Calculated properties

bare (110) face of tungsten, reaction [CH3O3S]* + MoCl5 → Cl* + [CH3O3S]MoCl4* at a full inhibitor layer of methanesulfonic acid (bound by MeSO3H → CH3SO3* + ½ H2; 6.1 per nm²), 1.48 nm² supercell / r²SCAN+rVV10 (remark: not checked against measurements; from a constrained structure, not a true saddle) / apparent barrier (transition state vs. separated reactants): 2.39 eV